First-principles data

We ran HSE06@PBE on cubic GaN (+1% biaxial strain in the (001) plane) and found that its computed minimum direct band gap is 2.884 eV. In experiments on unstrained GaN (zincblende, F-43m), the band gap is 3.3 eV (low temperature). We ran GGA-PBEsol on tetragonal PdCoFeMn (space group P4mm) and found that its atomic volume is 12 Å3/atom. We ran GGA-PBEsol on monoclinic PbGeSi₂O₈ (space group C2) and found that its atomic volume is 15 Å3/atom. When Nb3Sb (space group Pm-3n) is calculated with r²SCAN (remark: doubtful), the DOS within ~0.2 eV of E_F is 0.414 states/eV per atom. We ran r²SCAN on MoCrO6 (space group Amm2) (+2.4% biaxial strain in the (001) plane) and found that its conduction-band effective mass is 1.18 mₑ. We ran GGA-PBEsol on orthorhombic Ti₂ZrHfSi₄ (space group Pmmm) and found that its DOS within ~0.2 eV of E_F is 0.538 states/eV per atom. We ran r²SCAN on CsMnCoF5 (space group Imma) and found that its maximum atom-resolved spin moment is 4.590 μB. When MgZnO2 (space group Cm) (-1% biaxial strain in the (010) plane) is calculated with SevenNet-0 (machine-learned potential), the atomic volume is 12 Å3/atom. When GeWO5 (space group I4mm) is calculated with HSE06@PBE, the computed E_gap is 3.6 eV. When rhombohedral In₂SeS (space group R3m) (at 6 GPa) is calculated with PBE+D3(BJ), the lowest optical phonon frequency at Γ (imaginary shown as negative) is 44.96 cm⁻¹. We ran GGA-PBEsol on monoclinic InGaAs₂ (space group C2/m) (on the lattice of GaInSb2) and found that its DOS within ~0.2 eV of E_F is 0.455 states/eV per atom and its mean magnitude of the group velocity on the Fermi surface is 7.283 10⁵ m/s. We ran rVV10 on trigonal Ge₂Ga₂Te₅ (space group P3̄m1) and found that its atomic volume is 29 Å3/atom.